Simulation summary

formula & symmetry & case & theory & remark & result & observed \\
\hline
α-cadmium sulfate & - & -1.5% equibiaxial strain in (001) & PBE & - & min. optical phonon freq. at Γ (imag. as negative) 62.44 cm-1 & - \\
H2FeO2 & - & sheet & LDA & - & min. optical phonon freq. at Γ (imag. as negative) 252.0 cm-1 & - \\
theta-tantalum nitride & - & +3.6% uniaxial deformation along [0001] & r²SCAN & - & min. optical phonon freq. at Γ (imag. as negative) 482.5 cm-1 & - \\
cinnabar-type mercury selenide & - & +0.75% equibiaxial strain in (0001) & PET-MAD-S 1.6+D3(BJ) (machine-learned potential) & - & min. optical phonon freq. at Γ (imag. as negative) 32.36 cm-1 & - \\
ReW$_{2}$O$_{9}$ & No. 123 & - & PET-OMat-S (machine-learned potential) & - & min. optical phonon freq. at Γ (imag. as negative) 49.24 cm-1 & - \\
AlZnAu & No. 216 & - & SevenNet-l3i5 (machine-learned potential) & - & min. optical phonon freq. at Γ (imag. as negative) 126.6 cm-1 & - \\
PbSe (lead selenide) & - & isolated sheet, in-plane uniaxial ε = -1%, ⊥ shortest lattice translation & PBEsol & - & min. optical phonon freq. at Γ (imag. as negative) 36.21 cm-1 & - \\
Ti$_{2}$SrGeO$_{6}$ & No. 123 & - & MACE-MPA-0 (machine-learned potential) & - & min. optical phonon freq. at Γ (imag. as negative) -219.1 cm-1 & - \\
SnGeS$_{2}$ & No. 123 & - & PET-OMat-S (machine-learned potential) & - & min. optical phonon freq. at Γ (imag. as negative) -162.3 cm-1 & - \\
SnZrSe$_{4}$ & - & isolated sheet & PBE & - & min. optical phonon freq. at Γ (imag. as negative) 17.44 cm-1 & - \\
BeS$_{2}$ & No. 66 & - & PBEsol & - & min. optical phonon freq. at Γ (imag. as negative) 120.0 cm-1 & - \\
BN (boron nitride) & - & isolated sheet, biaxial strain ε$_{∥}$ = +0.8% & GFN1-xTB (tight binding) & - & min. optical phonon freq. at Γ (imag. as negative) 702.2 cm-1 & - \\
AgLaSeTe & No. 160 & - & PBE+D3(BJ) & doubtful: the cell's symmetry or starting geometry may have kept it from a lower structure & min. optical phonon freq. at Γ (imag. as negative) 39.23 cm-1 & - \\
CdHgSTe & Pmm2 & - & Stillinger-Weber (force field) & - & min. optical phonon freq. at Γ (imag. as negative) 78.54 cm-1 & - \\
Al3NPAs & P3m1 & +1% biaxial strain in the (0001) plane & r²SCAN & - & min. optical phonon freq. at Γ (imag. as negative) 87.37 cm-1 & - \\
PbCdTe2 & R3m & - & PBE & - & min. optical phonon freq. at Γ (imag. as negative) 15.34 cm-1 & - \\
Pt$_{5}$Pd & No. 187 & - & SevenNet-l3i5 (machine-learned potential) & - & min. optical phonon freq. at Γ (imag. as negative) 33.04 cm-1 & - \\
Ni$_{9}$PtFeMn & No. 38 & - & PET-OMat-S (machine-learned potential) & - & min. optical phonon freq. at Γ (imag. as negative) 87.82 cm-1 & - \\
PbGeP$_{2}$ & No. 156 & - & PET-OMAD-S+D3(BJ) (machine-learned potential) & - & min. optical phonon freq. at Γ (imag. as negative) 30.50 cm-1 & - \\
InSc$_{2}$N$_{3}$ & No. 71 & - & PBEsol & - & min. optical phonon freq. at Γ (imag. as negative) 135.2 cm-1 & - \\
elpasolite CLYC & - & +2% strain along [110], no Poisson relaxation & r²SCAN & - & min. optical phonon freq. at Γ (imag. as negative) 41.67 cm-1; mean high-frequency relative permittivity 2.773; polarization-averaged long-wavelength refractive index 1.665 & unstrained Cs2LiYCl6 (Fm-3m): refractive index = 1.81 (at 305 nm) \\
SnS2 & P42/mnm & - & PBEsol & - & min. optical phonon freq. at Γ (imag. as negative) -97.91 cm-1 & - \\
γ-InSe & R3m & -1% uniaxial strain along [0001] & SevenNet-0+D3(BJ) (machine-learned potential) & - & min. optical phonon freq. at Γ (imag. as negative) 16.90 cm-1 & - \\
ZnHgSeTe & No. 160 & - & SevenNet-l3i5 (machine-learned potential) & - & min. optical phonon freq. at Γ (imag. as negative) 29.74 cm-1 & - \\
SnTiCa$_{2}$O$_{6}$ & No. 123 & - & SevenNet-0 (machine-learned potential) & - & min. optical phonon freq. at Γ (imag. as negative) -209.9 cm-1 & - \\
Au2Se3 & Fdd2 & - & MACE-MPA-0 (machine-learned potential) & - & min. optical phonon freq. at Γ (imag. as negative) 41.15 cm-1 & - \\
Ga$_{2}$ZnS$_{2}$Se$_{2}$ & No. 35 & - & LDA & - & min. optical phonon freq. at Γ (imag. as negative) 81.76 cm-1 & - \\
GaInSe$_{2}$ & - & isolated sheet, biaxial strain ε$_{∥}$ = +4.8% & PET-OMat-S (machine-learned potential) & - & min. optical phonon freq. at Γ (imag. as negative) 42.44 cm-1 & - \\
Ga$_{3}$Y & No. 221 & at 10 GPa & PET-OMAD-S (machine-learned potential) & - & min. optical phonon freq. at Γ (imag. as negative) 112.6 cm-1 & - \\
Ir$_{2}$NbTa & No. 123 & ε$_{biax}$ = +1.6% in the (001) plane, all other strains zero & MACE-MPA-0 (machine-learned potential) & - & min. optical phonon freq. at Γ (imag. as negative) 65.40 cm-1 & - \\
WTiCB & No. 160 & - & PET-MAD-S 1.6 (machine-learned potential) & - & min. optical phonon freq. at Γ (imag. as negative) 142.2 cm-1 & - \\
GaInAg$_{2}$O$_{4}$ & No. 187 & - & PBE & - & min. optical phonon freq. at Γ (imag. as negative) 18.43 cm-1 & - \\